r²SCAN + spin-orbit coupling run on La₃RuI₃ (P2₁/m, no. 11) (remark: The undoped crystal's own electrons and holes change the coefficient by 10 μV/K or more up to 10²⁰ per cm³ at 300 K, up to 10²⁰ at 600 K and up to 10²¹ at 900 K, and the second set's often at heavier doping and lower temperature too. Those values hang on the overlap, and on giving electrons and holes the same relaxation time. r2SCAN can close a real gap. HSE06 gives these bands a gap of 0.14 eV) finished: undoped Seebeck coefficient at 300 K in the density-of-states scattering model = 16 μV K⁻¹, undoped Seebeck coefficient at 600 K in the density-of-states scattering model = 19 μV K⁻¹, undoped Seebeck coefficient at 900 K in the density-of-states scattering model = 27 μV K⁻¹
HSE run on Cu3Ta7O19 (P63/m) finished: high-frequency dielectric constant ε∞ = 5.22, refractive index = 2.28, birefringence = 0.046, R (below Eg) = 0.153, high-frequency polarizability α∞ = 47.4 Å³ per formula unit
r²SCAN + spin-orbit coupling run on YIrGe₂ (Immm, no. 71) (remark: The undoped crystal's own electrons and holes change the coefficient by 10 μV/K or more up to 10²¹ per cm³ at 300 K, up to 10²¹ at 600 K and up to 10²¹ at 900 K, and the second set's often at heavier doping and lower temperature too. Those values, of which some even have their sign reversed, hang on the overlap, and on giving electrons and holes the same relaxation time. HSE06 gives these bands no gap) finished: intrinsic S at 300 K = -5 μV K⁻¹, intrinsic S at 600 K = -10 μV K⁻¹, intrinsic S at 900 K = -11 μV K⁻¹
r²SCAN run on Mg2ScTaO6 (R3), at 600 K finished: intragranular κ_lat along the a axis (grain size 100 nm) = 3.1 W/mK, κL along b in a single 100 nm grain = 3.1 W/mK, intragranular κ_lat along the c axis (grain size 100 nm) = 2.9 W/mK
r²SCAN+rVV10 run on CuAlSnSe₄ (I4̄, no. 82), at 300 K finished: intragranular κ_lat along the a axis (grain size 100 nm) = 2.4 W/mK, κL along b in a single 100 nm grain = 2.4 W/mK, intragranular κ_lat along the c axis (grain size 100 nm) = 2.8 W/mK
HSE06 + spin-orbit coupling run on Sr₃Bi₂ (R3̄, no. 148), free holes finished: maximum PF/τ at 300 K = 4.6 ×10¹⁰ W/(m K² s), maximum PF/τ at 600 K = 8.5 ×10¹⁰ W/(m K² s), maximum PF/τ at 900 K = 12 ×10¹⁰ W/(m K² s)
r²SCAN run on Pm2O3 (Ia-3), at 600 K finished: frequency below which phonons contribute 50% of κL in 100 nm grains = 56 cm^-1, frequency below which phonons contribute 90% of κL in 100 nm grains = 135 cm^-1
r²SCAN run on Rb₂NaHoF₆ (I4/m, no. 87) finished: average phonon frequency of the Rb atoms = 72 cm^-1, average phonon frequency of the Na atoms = 223 cm^-1, average phonon frequency of the Ho atoms = 142 cm^-1, average phonon frequency of the F atoms = 228 cm^-1